Computed values

We ran r²SCAN with HSE06 band edges on the V(Ag) defect in TmAgSe2 (P212121) (in the growth environment that most promotes this defect) and found that its defect formation energy at mid-gap is -0.38 eV.

We ran r²SCAN+rVV10 with HSE06 band edges on As on Se's site in InSbSe (Pm) (site 1a at 0.6 0 0.86, in the growth that favours it most) and found that its defect formation energy at mid-gap is 0.50 eV.

When the Sn(In) defect in indium gallium zinc oxide (Cmcm) (in the growth environment that most promotes this defect) is calculated with r²SCAN with HSE06 band edges, the defect formation energy at mid-gap is -1.22 eV.

When the Er(Ca) defect in CaMg3GeN4 (Cm) (chemical potentials set by the host's decomposition products) is calculated with r²SCAN with HSE06 band edges (remark: further charges may be stable), the defect formation energy at mid-gap is 0.85 eV.

We ran r²SCAN+rVV10 with HSE06 band edges on the Al(As) defect in Ba3Al3As5 (R-3c) (36f (0.06, 0.2, 0.31), growth conditions giving the lowest defect formation energy) and found that its defect formation energy at mid-gap is 2.15 eV.

We ran r²SCAN+rVV10 with HSE06 band edges on Tb on Ag's site in Ag2SnTeS2 (Imm2) (in the growth that favours it most) (remark: further charges may be stable) and found that its defect formation energy at mid-gap is 1.65 eV.

We ran r²SCAN with HSE06 band edges on the N(S) defect in 6H-zinc sulphide (P63mc) (2b site (1/3, 2/3, 0.29), under the growth conditions most favorable for the defect) (remark: further charges may be stable) and found that its defect formation energy at mid-gap is 1.46 eV.

When the Ba(Rb) defect in Rb2AgNbS4 (Fddd) (in the growth environment that most promotes this defect) is calculated with r²SCAN+rVV10 with HSE06 band edges (remark: further charges may be stable), the defect formation energy at mid-gap is 0.87 eV.

We ran r²SCAN with HSE06 band edges on the V(Mg) defect in Mg6TiO8 (Fm-3m) (in the growth environment that most promotes this defect) and found that its defect formation energy at mid-gap is 1.22 eV.

We ran r²SCAN+rVV10 with HSE06 band edges on interstitial Te in NiAs-type MgTe (P63/mmc) (in the growth that favours it most) and found that its defect formation energy at mid-gap is 2.76 eV.

When the Cl(S) defect in HP2-silicon disulfide (Wyckoff position 4e (0.41, 0.14, 0.58), at the chemical potential limit most favorable to the defect) is calculated with r²SCAN with HSE06 band edges, the defect formation energy at mid-gap is 1.24 eV.

When the Li(Cd) defect in Cu2CdGeTeS3 (Cm) (in the growth environment that most promotes this defect) is calculated with r²SCAN with HSE06 band edges, the defect formation energy at mid-gap is 0.23 eV.

When the Te(S) defect in Cu2ZnGeTe3S (Cm) (in the growth environment that most promotes this defect) is calculated with r²SCAN+rVV10 with HSE06 band edges (remark: Its formation energy is below zero at every Fermi level, so either the crystal takes up this defect in bulk, or a competing phase that would limit it isn't listed), the defect formation energy at mid-gap is -0.22 eV.

We ran r²SCAN+rVV10 with HSE06 band edges on Si on As's site in CaAs (P-62m) (site 2e at 0 0 0.29, in the growth that favours it most) (remark: further charges may be stable) and found that its defect formation energy at mid-gap is 2.10 eV.

We ran r²SCAN+rVV10 with HSE06 band edges on the S(i) defect in chalcostibite copper antimony disulfide (in the growth environment that most promotes this defect) and found that its defect formation energy at mid-gap is 2.19 eV.

We ran r²SCAN+rVV10 with HSE06 band edges on the V(As) defect in Mg2SnSiAs4 (I-4) (in the growth environment that most promotes this defect) and found that its defect formation energy at mid-gap is 2.31 eV.

When the Al(Te) defect in alpha-tellurium dioxide (in the growth environment that most promotes this defect) is calculated with r²SCAN with HSE06 band edges (remark: further charges may be stable), the defect formation energy at mid-gap is 1.52 eV.

When the C(O) defect in RbYO2 (R-3m) (in the growth environment that most promotes this defect) is calculated with r²SCAN with HSE06 band edges (remark: further charges may be stable), the defect formation energy at mid-gap is 4.78 eV.

We ran r²SCAN with HSE06 band edges on O vacancy in Bi2O2Te (I4/mmm) (in the growth that favours it most) (remark: further charges may be stable) and found that its defect formation energy at mid-gap is 0.82 eV.

When the La(Ca) defect in SrCa3Hf4O12 (Pm) (1a site (0.48, 0, 0.51), most favorable growth conditions for the defect) is calculated with r²SCAN with HSE06 band edges (remark: further charges may be stable), the defect formation energy at mid-gap is -1.78 eV.

We ran r²SCAN with HSE06 band edges on the C(Sb) defect in TmPtSb (F-43m) (in the growth environment that most promotes this defect) and found that its defect formation energy at mid-gap is 4.72 eV.

When interstitial Mg in Mg3ZnS4 (P-43m) (in the growth that favours it most) is calculated with r²SCAN with HSE06 band edges (remark: further charges may be stable), the defect formation energy at mid-gap is 1.46 eV.

When Cl on O's site in Bi2O3 (P-421c) (site 8e at 0.18 0.21 0.55, in the growth that favours it most) is calculated with r²SCAN with HSE06 band edges, the defect formation energy at mid-gap is 0.17 eV.

When the Se(Te) defect in BiGeTe3 (P-31m) (in the growth environment that most promotes this defect) is calculated with r²SCAN+rVV10 with HSE06 band edges, the defect formation energy at mid-gap is 0.01 eV.